Task: estimate the HSE06 on r²SCAN geometries result for an O atom (neighbours In at 2.08 Å (which has 5 O), In at 2.10 Å (4 O), In at 2.17 Å (6 O); 2.85 Å from the defect) at an O vacancy (charge 0; the missing O was bonded to 1 In, 1 Ga and 2 Zn; nearest metals Ga at 1.7 Å, Zn at 1.7 Å, In at 2.6 Å, Zn at 2.8 Å and Ga at 3.7 Å) in amorphous InGaZnO4 (cooled at 3 K/ps) (remark: such values missed their lab check; a learned potential made the glass).
Answer: quadrupole coupling C_Q of ¹⁷O 4.13 MHz and field-gradient asymmetry η 0.10